Calculated properties

At the PBEsol level, Ruddlesden-Popper-type Sr2TiO4 ((001) film at +2% biaxial strain, space group Fmm2, the ideal Ruddlesden-Popper cell's axes a ≤ b, single domain at 0 K and fixed strain) (remark: the same calculation in r2SCAN+rVV10 missed its lab check; functionals disagree on whether it's polar; the cell is polar, so this may be a frozen ferroelectric's response) shows a mean static permittivity of 280, a static permittivity normal to the film of 17.9, a static permittivity along a of 411, a static permittivity along b of 411 and a static permittivity along c of 17.9.
At the r²SCAN+rVV10 with PBEsol's Born charges and ε∞ level, rutile TiO2 with 1 Ti replaced by Sc and 1 interstitial hydrogen in a supercell of 8 formula units (most stable configuration found, fully relaxed cell, P1 symmetry, parent rutile axes a ≤ b, monodomain response at 0 K and fixed strain) (remark: this method missed its lab check; undoped rutile TiO2 comes out much too soft) shows a mean static permittivity of 85.7, a static permittivity along a of 85.3, a static permittivity along b of 84.7 and a static permittivity along c of 87.1.
According to r2SCAN, monoclinic (P21/c) ZrO2 with Ge on 12.5% of cation sites, the dopants filling adjacent cation planes in turn, normal to the polar phase's b axis (Zr28Ge4O64 supercell, zero stress) (remark: the monoclinic phase is strongly distorted) has a mean static permittivity (at fixed strain) of 19.4, a lowest principal static permittivity (at fixed strain) of 16.6, a middle principal static permittivity (at fixed strain) of 19.9 and a highest principal static permittivity (at fixed strain) of 21.6.
At the PBEsol level, Gd-substituted polar orthorhombic ZrO2 with Gd on 12.5% of cation sites and 3.12% of the O sites vacant to compensate it ((111) epitaxial film, +2% biaxial strain, alloy modeled by one Zr28Gd4O62 SQS) (remark: not checked against measurements; the polar phase is strongly distorted; a more distorted form of the stress-free polar phase is lower; linear only in small fields) shows a mean static permittivity (at fixed strain) of 34.6, a static permittivity normal to the film (at fixed strain) of 31.7, a static permittivity along the long axis a (at fixed strain) of 23.8, a static permittivity along b (at fixed strain) of 32.7 and a static permittivity along the polar axis c (at fixed strain) of 47.3.
At the PBEsol level, tetragonal (P42/nmc) ZrO2 with Al on 12.5% of the cation sites and compensating vacancies on 3.12% of the O sites, with the dopants filling adjacent cation planes in turn, normal to the polar phase's b axis (stress-free, Zr28Al4O62 cell) (remark: the same calculation in r2SCAN+rVV10 missed its lab check) shows a mean static permittivity (at fixed strain) of 38.5, a lowest principal static permittivity (at fixed strain) of 24.4, a middle principal static permittivity (at fixed strain) of 41.3 and a highest principal static permittivity (at fixed strain) of 49.7.
According to LDA, a (110) superlattice of perovskite SrTiO3 and BaZrO3 (3 and 1 cation planes in turn, stress-free, space group Pmc21, pseudocubic axes a ≤ b, single domain at 0 K and fixed strain) (remark: the same calculation in r2SCAN+rVV10 missed its lab check; the cell is polar, so this may be a frozen ferroelectric's response; its symmetry isn't settled; omits the quantum motion that keeps real SrTiO3 non-polar) has a mean static permittivity of 111, a static permittivity normal to the layers of 84.4, a static permittivity along a of 146, a static permittivity along b of 146 and a static permittivity along c of 40.2.
At the LDA level, polar orthorhombic (Pca21) Hf0.5Zr0.5O2 with Ti on 6.25% of the cation sites ((001) film at +1% biaxial strain, one quasi-random Hf15Zr15Ti2O64 cell) (remark: not checked against measurements) shows a mean static permittivity (at fixed strain) of 26.1, a static permittivity normal to the film (at fixed strain) of 26.2, a mean optical permittivity of 5.47, a static permittivity along the long axis a (at fixed strain) of 22.5, a static permittivity along b (at fixed strain) of 29.5 and a static permittivity along the polar axis c (at fixed strain) of 26.2.
At the PBEsol level, the P21/c monoclinic phase of ZrO2 with In dopants on 3.12% of cation sites and Nb co-dopants on 3.12% (fully relaxed Zr30InNbO64 supercell, one special quasi-random structure) shows a mean static permittivity (at fixed strain) of 21.0, a lowest principal static permittivity (at fixed strain) of 17.1, a middle principal static permittivity (at fixed strain) of 21.9 and a highest principal static permittivity (at fixed strain) of 24.0.